Computed values

r²SCAN gives an interstitial He atom (Heᵢ) in ScLu₂SiC (Cmcm, orthorhombic) a He-induced change in net cell magnetic moment (one atom added) of 1.23 μ_B. r²SCAN gives an interstitial He atom (Heᵢ) in Ti₈C₂N (C2/m, monoclinic) a He-induced change in net cell magnetic moment (one atom added) of 0.00 μ_B. r²SCAN predicts that an interstitial He atom (Heᵢ) in AgRhZrSc (P4/nmm, tetragonal) has a He-induced change in net cell magnetic moment (one atom added) of 0.00 μ_B. r²SCAN gives an interstitial He atom (Heᵢ) in Al₁₀Ni₈Ba (P4/mmm, tetragonal) a He-induced change in net cell magnetic moment (one atom added) of 0.00 μ_B. r²SCAN gives interstitial He in AlN (Cmc21) a He-induced change in net cell magnetic moment (one atom added) of 0.00 μ_B. r²SCAN gives interstitial He in Sc8C2N3 (C2/m) a He-induced change in net cell magnetic moment (one atom added) of 0.00 μ_B. r²SCAN gives an interstitial He atom (Heᵢ) in In₂PdBa₄O₈ (I4/mmm, tetragonal) a He-induced change in net cell magnetic moment (one atom added) of 0.00 μ_B. MS2 gives interstitial He in Lu6Os6Ga16Si (Fm-3m) a He-induced change in net cell magnetic moment (one atom added) of 0.00 μ_B. r²SCAN predicts that an interstitial He atom (Heᵢ) in AlZr₆C₄ (Cmcm, orthorhombic) has a He-induced change in net cell magnetic moment (one atom added) of -1.08 μ_B. r²SCAN predicts that an interstitial He atom (Heᵢ) in Os₄ScSi₂ (P4₂/mnm, tetragonal) has a He-induced change in net cell magnetic moment (one atom added) of 0.00 μ_B. r²SCAN predicts that an interstitial He atom (Heᵢ) in Nb₃HfO₆ (R3̄, rhombohedral) has a He-induced change in net cell magnetic moment (one atom added) of 0.00 μ_B. r²SCAN predicts that an interstitial He atom (Heᵢ) in WHf₂Sc₆C₈ (P3̄1m, trigonal) has a He-induced change in net cell magnetic moment (one atom added) of 0.00 μ_B. r²SCAN gives an interstitial He atom (Heᵢ) in Zr₇SiAs₆ (R3̄, rhombohedral) a He-induced change in net cell magnetic moment (one atom added) of 0.00 μ_B. r²SCAN gives an interstitial He atom (Heᵢ) in Ta₃Si₂ (I4̄2m, tetragonal) a He-induced change in net cell magnetic moment (one atom added) of 0.00 μ_B. r²SCAN gives interstitial He in RbLaO(CO3) (P-6m2) a He-induced change in net cell magnetic moment (one atom added) of 0.00 μ_B. r²SCAN gives an interstitial He atom (Heᵢ) in AlPt₂Ir₂Zr₂KAs₂ (R3̄m, rhombohedral) a He-induced change in net cell magnetic moment (one atom added) of 0.00 μ_B. r²SCAN gives an interstitial He atom (Heᵢ) in Pd₂Lu₄N (Fd3̄m, cubic) a He-induced change in net cell magnetic moment (one atom added) of 0.00 μ_B. r²SCAN predicts that an interstitial He atom (Heᵢ) in Sc₆C₄O (C2/m, monoclinic) has a He-induced change in net cell magnetic moment (one atom added) of 0.00 μ_B. r²SCAN predicts that an interstitial He atom (Heᵢ) in Pt₃Pd₃Na₂GeSi₃ (Cmmm, orthorhombic) has a He-induced change in net cell magnetic moment (one atom added) of 0.00 μ_B. r²SCAN gives an interstitial He atom (Heᵢ) in ZrAs₂O₇ (P2₁/c, monoclinic) a He-induced change in net cell magnetic moment (one atom added) of 0.00 μ_B.